First-principles data

According to r2SCAN molecular dynamics, one impact of a neutral 25 eV Ar atom on a-SiO2 (free OH areal density 1.4 nm⁻²) (incident along the normal, aimed at a point 0.1 Å from the middle of the widest gap between the top atoms, on a line that passes 0.78 Å from O 3.4 Å below the top and 1.48 Å from Si 3.7 Å below the top, slab at 0 K, depths below the host's highest atom, negative above it) (remark: the total energy wasn't well conserved; one trajectory, not a mean; a learned potential made the glass) has a kinetic energy of the slab (at 299.3 fs) of 8.19 eV.

According to r2SCAN-D4//PBE0-D3(BJ), the gas-phase reaction Si(OtBu)4 + HF → SiF(OtBu)3 + tBuOH (remark: not checked against measurements; the barrier from the reactants' complex may be much higher) has an activation enthalpy at 298 K (one step, from separated reactants) of 66.5 kJ/mol.

At the r2SCAN + T-matrix and Boltzmann transport level, Mg on Ga's site in zinc-blende GaAs (F-43m) (charge -1, no free-carrier scattering) (remark: this method missed its lab check on dopants that give free carriers; the defect's scattering is probably a little low) shows a lattice thermal conductivity at 300 K (1e17 defects/cm³) of 42.6 W/(m K), a lattice thermal conductivity at 300 K (1e18 defects/cm³) of 42.4 W/(m K), a lattice thermal conductivity at 300 K (1e19 defects/cm³) of 40.8 W/(m K), a lattice thermal conductivity at 300 K (1e20 defects/cm³) of 31.5 W/(m K) and a lattice thermal conductivity at 300 K (1e21 defects/cm³) of 14.8 W/(m K).

According to ωB97M-V/C-PCM//B3LYP-D4, the aqueous cleavage of the Si-H bond of Si(SiH3)(PH2)(OH)-H (a cluster model of silicon with phosphorus) by HF (1 M etchant, 3 more waters treated explicitly, associative channel) (remark: this method missed its lab check; the change with temperature is unreliable) has a log10 of the Eyring rate per bond in s⁻¹ (80 °C, 1 mol/L of etchant) of 1.2.

According to rev-vdW-DF2, an adlayer of C2H5 on Rh(111) (1.01 nm² cell) (remark: a forced packing, past saturation) has a mean formation energy per adsorbate (9.9 per nm², against CH4(g) and H2(g)) of 2.09 eV.

At the scalar-relativistic LDA level, an isolated neutral C–Rb atom pair (lowest-energy electronic solution found, vs. two non-interacting atoms) (remark: not checked against measurements) shows an interaction energy (1.5 Å apart) of 3.577 eV, an interaction energy (1.6 Å apart) of 1.980 eV, an interaction energy (1.8 Å apart) of 0.182 eV, an interaction energy (2 Å apart) of -1.320 eV and an interaction energy (2.2 Å apart) of -2.210 eV.

According to r2SCAN + Boltzmann transport with a constant mean free path, PdBe5 (F-43m) (r2SCAN structure) (remark: this method missed its lab check) has an ordinary weak-field Hall coefficient at 295 K (negative if electron-like) of 7.37 ×10⁻¹⁰ m³/C.

At the r2SCAN-D4//ωB97X-D3(BJ) level, gaseous ZnMe(iPr) (name: isopropyl(methyl)zinc) (remark: not checked against measurements) shows an adiabatic ionization energy of 7.78 eV.

At the r2SCAN+rVV10 level, the reaction O(surface) + Cl2(g) → 2 Cl(surface) + 1/2 O2(g) on restructured bare (001) surface of monoclinic HfO2 following exchange of 0.9 oxygen atoms per nm² for 2 Cl apiece (in-plane supercell area: 1.05 nm2) (remark: not checked against measurements) shows a mean reaction energy (from zero up to this coverage) of -2.45 eV.

According to rev-vdW-DF2//r2SCAN+rVV10, MoOF4 adsorbed on a full inhibitor layer of aniline (bound by aniline + OH* → C6H6N* + H2O; 4.5 per nm²), less one molecule per cell, on amorphous Al2O3 with 7.2 OH per nm² (1.11 nm² cell) (remark: not checked against measurements; one patch of a glass that a learned potential made; the adsorbed precursor has a lower state, perhaps behind a barrier; the slab has a lower form) has a molecular adsorption energy (negative if bound) of -0.89 eV.

According to r2SCAN, Ga2O3 (gallia) (C2/m, monoclinic) (β-Ga2O3 structure, b < c < a, β = 104°, uniaxial tensile stress along [010]) (remark: past the first instability in r2SCAN) has a transverse strain (along [100], at 10% tensile strain) of -5.2 %, a transverse strain (along [100], at 12.5% tensile strain) of -6.4 %, a transverse strain (along [100], at 15% tensile strain) of -7.6 %, a transverse strain (along [100], at 17.5% tensile strain) of -9.0 %, a transverse strain (along [100], at 18.8% tensile strain) of -9.7 % and a transverse strain (along [100], at 20% tensile strain) of -10.6 %.

According to HSE06 on r2SCAN geometries, an O atom (bonded to 1 In, 1 Ga and 1 Zn; to 1 Ga and 2 Zn without the defect; 2.86 Å from the defect) at interstitial H (charge -1; as H on metal; nearest metals Zn at 1.7 Å, Ga at 1.8 Å, Ga at 3.0 Å, Zn at 3.3 Å and Ga at 3.3 Å) in amorphous InGaZnO4 (cooled at 3 K/ps) (remark: such values missed their lab check; a learned potential made the glass; usually not the lowest form at this charge; includes a lasting rearrangement of the glass; the sign means little, as η is near 1) has a quadrupole coupling C_Q of ¹⁷O of 2.85 MHz.

At the r2SCAN+rVV10 level, Si(100)-(2×1), with one H on each dimer atom, after replacing 3.4 H per nm² by I (1.18 nm² cell) (remark: from a provisional projection) shows a mean I-Si ICOHP (added I bonded to 1 Si) of -5.39 eV and a mean I-Si bond order ICOBI (added I bonded to 1 Si) of 0.94.

According to B3LYP-D4/C-PCM, the third transition state in the aqueous cleavage of the Hf-N bond of Hf(OH)3-NH2 (a cluster model of the oxidised surface of a nitride of Hf) by H2O2 (keeping its O-O bond) (3 further explicit waters, etchant at 1 mol/L, a path on which the metal first binds the new group; at this point: Hf-O forms and 2 H transfers) has a Hf-N distance (bond to the leaving group) of 2.394 Å, a magnitude of the imaginary frequency of 1184 cm-1, a Hf-O distance (forming bond) of 2.174 Å and an angle between the forming bond and the bond to the leaving group of 80 degrees.

According to r2SCAN-D4//ωB97X-D3(BJ), the gas-phase dissociative electron attachment e⁻ + tBu-dad → (CH3)3CNCHCNC(CH3)3⁻ + H (parent molecule: 1,4-di-tert-butyl-1,4-diazabutadiene) (remark: not checked against measurements) has a thermochemical threshold energy at 0 K of 2.78 eV.

According to ωB97X-D3(BJ), gaseous Ge(NCO)4 (name: tetrakis(isocyanato)germane) has a zero-point energy of 1.506 eV.

According to LDA, a parallel bilayer of H-MoTe2 sliding from AbA BcB to AbA CaC stacking (at -4% biaxial strain, sites lettered from the bottom, anions in capitals) (remark: the same calculation in r2SCAN+rVV10 missed its lab check) has a width of a shear domain wall (Frenkel-Kontorova model) of 3.88 nm.

According to r2SCAN, an O atom (bonded to 4 In at 2.06 to 2.34 Å) in amorphous form of In2O3 (melt-quench model no. 3, without defects) (remark: such values missed their lab check; a learned potential made the glass) has a quadrupole coupling C_Q of ¹⁷O of 2.75 MHz and a field-gradient asymmetry η of 0.56.

At the optB88-vdW//rev-vdW-DF2 level, the CH2CH2CH2CHCHCH ring adsorbed on W(110) (remark: the same calculation in rev-vdW-DF2 missed its lab check) shows a formation energy (against CH4(g) and H2(g)) of 3.80 eV.

At the HSE06-D3//r2SCAN+rVV10 level, CO adsorbed on Ge(100)-(2×1), with one Cl on each dimer atom (coverage 0.78 per nm², intact) (remark: not checked against measurements) shows an adsorption energy (negative if bound) of -0.12 eV.

According to r2SCAN-D4//PBE0-D3(BJ), the gas-phase reaction SiCl4(AsH3) → SiCl4 + AsH3 (remark: not checked against measurements; a ligand is only loosely held) has a bond dissociation enthalpy at 298 K of 1.8 kJ/mol.

According to r2SCAN+rVV10, Nb adatom on a free-standing 1H-MoSe2 monolayer with a V_Se2 column vacancy (top and bottom Se of the same column missing) (adsorption site, 79-atom periodic sheet) has a highest filled level relative to the vacuum (on the atom's side) of -4.82 eV and a lowest empty level relative to the vacuum (on the atom's side) of -4.24 eV.

According to ωB97M-V//PBE0-D3(BJ), the gas-phase reaction AlHMe2 + NH3 → AlHMe(NH2) + CH4 (remark: not checked against measurements) has a reaction enthalpy at 298 K of -101.2 kJ/mol, a Gibbs energy of reaction at 298 K and 1 bar of -96 kJ/mol, a Gibbs energy of reaction at 500 K and 1 bar of -94 kJ/mol and a Gibbs energy of reaction at 700 K and 1 bar of -91 kJ/mol.

According to DD-PBE0 on HSE06 geometries, a vacancy of N in BN (F-43m) (charge 0, spin 1/2, about D2d symmetry, nucleus: N with 4 B at 1.56 Å, 2.9 Å from the atom with the most spin, mean of 2 alike) has an isotropic ¹⁴N hyperfine coupling a of 0.38 MHz, an axial ¹⁴N hyperfine coupling b (A∥ = a + 2b) of 0.15 MHz, a quadrupole coupling eQVzz/h of ¹⁴N of -0.10 MHz and a net spin on the atom (in its Voronoi cell) of 0.000 electrons.